Computed values

At the r2SCAN level, SrMn2As2 in I4/mmm shows a one-dimensional rms displacement of Sr atoms at 0 K of 0.050 angstrom, a one-dimensional rms displacement of Mn atoms at 0 K of 0.047 angstrom and a one-dimensional rms displacement of As atoms at 0 K of 0.043 angstrom. According to r2SCAN, AgMgGaF6 in P-31c has a wavenumber of the most intense infrared band of 429 cm^-1, an IIR of the strongest band of 1024 km/mol, a combined IR intensity of all vibrational modes of 2007 km/mol and a highest polar LO phonon frequency of 563 cm^-1.